At the DD-RSH-CAM level, Ru on Ti's site in tetragonal BaTiO3 [P4mm] (remark: the perfect host is probably unstable at 0 K; this charge state isn't settled) shows a distance from the Ru atom to its nearest neighbour, O (charge +4) of 1.82 Å, a displacement of the Ru atom from the lattice site (charge +4) of 0.16 Å, a distance from the Ru atom to its nearest neighbour, O (charge +2) of 1.83 Å, a displacement of the Ru atom from the lattice site (charge +2) of 0.17 Å, a distance from the Ru atom to its nearest neighbour, O (charge +1) of 1.83 Å and a displacement of the Ru atom from the lattice site (charge +1) of 0.14 Å. According to HSE06 hybrid DFT, the point defect Ru_Pb in tetragonal lead titanate [#99] has a distance from the Ru atom to its nearest neighbour, O (charge -1) of 2.06 Å, a displacement of the Ru atom from the lattice site (charge -1) of 1.69 Å, a distance from the Ru atom to its nearest neighbour, O (charge -2) of 2.04 Å and a displacement of the Ru atom from the lattice site (charge -2) of 1.57 Å. According to r2SCAN meta-GGA, Ru on Ti's site in Pb2ZrTiO6 [R3m] has a distance from the Ru atom to its nearest neighbour, O (charge -2) of 2.07 Å and a displacement of the Ru atom from the lattice site (charge -2) of 0.11 Å. At the HSE06 hybrid DFT level, the point defect Ru_Ta in ferroelectric lithium tantalate shows a distance from the Ru atom to its nearest neighbour, O (charge -3) of 2.05 Å and a displacement of the Ru atom from the lattice site (charge -3) of 0.12 Å. At the DD-RSH-CAM level, the point defect Ru_Zr in ferroelectric orthorhombic zirconia shows a distance from the Ru atom to its nearest neighbour, O (charge +1) of 1.86 Å, a displacement of the Ru atom from the lattice site (charge +1) of 0.31 Å, a distance from the Ru atom to its nearest neighbour, O (charge 0) of 1.90 Å, a displacement of the Ru atom from the lattice site (charge 0) of 0.30 Å, a distance from the Ru atom to its nearest neighbour, O (charge -1) of 2.00 Å and a displacement of the Ru atom from the lattice site (charge -1) of 0.28 Å. At the r2SCAN meta-GGA level, the point defect Ru_i in cubic strontium titanate shows a distance from the Ru atom to its nearest neighbour, O (charge +4) of 1.91 Å, a distance from the Ru atom to its nearest neighbour, O (charge +3) of 1.94 Å, a distance from the Ru atom to its nearest neighbour, O (charge +1) of 2.02 Å and a distance from the Ru atom to its nearest neighbour, O (charge 0) of 2.09 Å. At the r2SCAN meta-GGA level, interstitial Ru in HfO2 [Pca21] shows a distance from the Ru atom to its nearest neighbour, O (charge +5) of 1.91 Å, a distance from the Ru atom to its nearest neighbour, O (charge +4) of 1.91 Å, a distance from the Ru atom to its nearest neighbour, O (charge +3) of 1.96 Å, a distance from the Ru atom to its nearest neighbour, O (charge +2) of 2.03 Å, a distance from the Ru atom to its nearest neighbour, O (charge 0) of 2.03 Å and a distance from the Ru atom to its nearest neighbour, O (charge -2) of 2.01 Å. According to r2SCAN meta-GGA, the point defect Ru_Li in ferroelectric lithium niobate [#161] has a distance from the Ru atom to its nearest neighbour, O (charge +4) of 1.93 Å, a displacement of the Ru atom from the lattice site (charge +4) of 0.17 Å, a distance from the Ru atom to its nearest neighbour, O (charge +3) of 1.97 Å, a displacement of the Ru atom from the lattice site (charge +3) of 0.20 Å, a distance from the Ru atom to its nearest neighbour, O (charge +2) of 2.02 Å and a displacement of the Ru atom from the lattice site (charge +2) of 0.26 Å. At the DD-RSH-CAM level, Ru on Nb's site in B-Nb2O5 [C2/c] shows a distance from the Ru atom to its nearest neighbour, O (charge -3) of 1.98 Å and a displacement of the Ru atom from the lattice site (charge -3) of 0.26 Å.